First-principles data

Q: What does rev-vdW-DF2 give for an ordered monolayer of the carboxylic acid C7H5F9O2 (R-COOH → RCOO* + H*, R = 1H,1H,2H,2H-perfluorohexyl, H* on a surface anion) on uncoated rutile-phase TiO₂(110) (3.49 molecules/nm², 2 per cell) (remark: this kind of calculation missed its lab check; sensitive to the slab's thickness; such tilts were far too large; protons moved, so the layer isn't quite the equation's product)?
A: The mean polar angle of the tail axes w.r.t. the surface normal is 25.5 °.